Calculated properties

compound  symmetry  system  theory  remark  calculated electronic band gap [eV]  experiment
Al$_7$PAs$_6$  Imm2  +1% (001) biaxial strain, out-of-plane dimension fixed  HSE06@PBE  doubtful: the k-mesh, or the interpolation on it, may be too coarse  2.11  -
ordered PbSe$_{0.875}$Te$_{0.125}$  C2/m  biaxially strained by -2% in the (100) plane  HSEsol  -  0.35  -
CaKCO$_3$F  P$\bar{6}$m2  -3.6% (0001) biaxial strain, out-of-plane dimension fixed  HSE06@PBE  -  6.36  -
rock salt MgO  -  -  WC  -  4.67  band gap = 7.8 eV (rock-salt, approximate)